DFT results

Formula & Symmetry & Functional & Result \\
\hline
C$_{4}$H$_{4}$N$_{2}$O$_{3}$ & P2$_{1}$/c & r2SCAN+rVV10 & average Bader volume of C 5.6 Å^3; average Bader volume of H 4.2 Å^3; average Bader volume of O 18.3 Å^3; average Bader volume of N 13.1 Å^3 \\
Y$_{2}$Ag$_{2}$Zn$_{15}$ & R$\bar{3}$m & r2SCAN & average Bader volume of Y 16.4 Å^3; average Bader volume of Ag 18.6 Å^3; average Bader volume of Zn 15.4 Å^3 \\
Y$_{2}$Ni$_{5}$Ga$_{4}$ & Fmmm & r2SCAN & average Bader volume of Y 15.8 Å^3; average Bader volume of Ni 15.8 Å^3; average Bader volume of Ga 15.6 Å^3 \\
Mg2AgGa & P4/mmm & r2SCAN & average Bader volume of Mg 6.3 Å^3; average Bader volume of Ag 30.2 Å^3; average Bader volume of Ga 30.1 Å^3 \\
Rb$_{2}$TiSe$_{3}$ & Cmcm & r2SCAN+rVV10 & average Bader volume of Rb 29.1 Å^3; average Bader volume of Ti 10.5 Å^3; average Bader volume of Se 40.0 Å^3 \\
Y$_{2}$NiPt$_{3}$Al$_{4}$ & P$\bar{4}$m2 & r2SCAN & average Bader volume of Y 15.4 Å^3; average Bader volume of Ni 18.8 Å^3; average Bader volume of Pt 33.2 Å^3; average Bader volume of Al 7.3 Å^3 \\
NaYbP$_{2}$S$_{6}$ & P$\bar{1}$ & r2SCAN & average Bader volume of Na 10.3 Å^3; average Bader volume of Yb 15.0 Å^3; average Bader volume of P 10.6 Å^3; average Bader volume of S 29.9 Å^3 \\
SrGaSiH & P3m1 & r2SCAN & average Bader volume of Sr 18.9 Å^3; average Bader volume of Ga 18.4 Å^3; average Bader volume of Si 28.9 Å^3; average Bader volume of H 8.7 Å^3 \\
PtIn & C2/m & r2SCAN & average Bader volume of Pt 20.9 Å^3; average Bader volume of In 16.8 Å^3 \\
Sr3CaV4O12 & Cm & r2SCAN+U & average Bader volume of Sr 15.0 Å^3; average Bader volume of Ca 11.8 Å^3; average Bader volume of V 6.6 Å^3; average Bader volume of O 11.9 Å^3 \\
RbNa$_{2}$B$_{6}$O$_{10}$Cl & P2$_{1}$2$_{1}$2$_{1}$ & r2SCAN & average Bader volume of Rb 27.9 Å^3; average Bader volume of Na 9.6 Å^3; average Bader volume of B 1.4 Å^3; average Bader volume of O 15.7 Å^3; average Bader volume of Cl 41.6 Å^3 \\
TmHfF7 & P21 & r2SCAN & average Bader volume of Tm 11.5 Å^3; average Bader volume of Hf 9.8 Å^3; average Bader volume of F 15.2 Å^3 \\
α-Zr$_{2}$O(PO$_{4}$)$_{2}$ & - & r2SCAN & average Bader volume of Zr 10.2 Å^3; average Bader volume of P 2.8 Å^3; average Bader volume of O 16.1 Å^3 \\
Ag$_{2}$AuBi & P4/mmm & r2SCAN & average Bader volume of Ag 18.3 Å^3; average Bader volume of Au 22.3 Å^3; average Bader volume of Bi 22.8 Å^3 \\
La$_{2}$Pd$_{2}$Ge & C2/c & r2SCAN & average Bader volume of La 22.1 Å^3; average Bader volume of Pd 22.1 Å^3; average Bader volume of Ge 24.6 Å^3 \\
Fe$_{2}$Pd$_{6}$Ag & C2/m & r2SCAN & average Bader volume of Fe 10.7 Å^3; average Bader volume of Pd 16.0 Å^3; average Bader volume of Ag 15.3 Å^3 \\
Mo2MnB2 & P4/mbm & r2SCAN & average Bader volume of Mo 12.8 Å^3; average Bader volume of Mn 10.0 Å^3; average Bader volume of B 8.8 Å^3 \\
monoclinic KPb$_{2}$Br$_{5}$ & - & r2SCAN+rVV10 & average Bader volume of K 21.8 Å^3; average Bader volume of Pb 24.4 Å^3; average Bader volume of Br 35.7 Å^3 \\
Li$_{3}$Ag$_{2}$Ge$_{3}$ & Pn$\bar{3}$m & r2SCAN & average Bader volume of Li 3.7 Å^3; average Bader volume of Ag 22.6 Å^3; average Bader volume of Ge 24.5 Å^3 \\
Fe$_{2}$PtAl & F$\bar{4}$3m & r2SCAN & average Bader volume of Fe 11.8 Å^3; average Bader volume of Pt 23.2 Å^3; average Bader volume of Al 5.5 Å^3 \\
Y$_{2}$RhPd$_{3}$Ga$_{4}$ & P$\bar{4}$m2 & r2SCAN & average Bader volume of Y 16.0 Å^3; average Bader volume of Rh 20.7 Å^3; average Bader volume of Pd 22.0 Å^3; average Bader volume of Ga 15.6 Å^3 \\
Sr$_{2}$CuRhO$_{6}$ & I4/m & r2SCAN & average Bader volume of Sr 15.3 Å^3; average Bader volume of Cu 7.9 Å^3; average Bader volume of Rh 9.7 Å^3; average Bader volume of O 11.9 Å^3 \\
CaOs2P2 & I4/mmm & r2SCAN & average Bader volume of Ca 12.4 Å^3; average Bader volume of Os 18.6 Å^3; average Bader volume of P 15.8 Å^3 \\
BaAl2GeO6 & C2/c & r2SCAN & average Bader volume of Ba 24.1 Å^3; average Bader volume of Al 3.6 Å^3; average Bader volume of Ge 7.5 Å^3; average Bader volume of O 17.0 Å^3 \\